Computed values

TaF₅/Ru(0001), clean surface, coverage 0.99 per nm², intact by vdW-DF2 -> shortest bond from adsorbate Ta to surface Ru 2.93 Å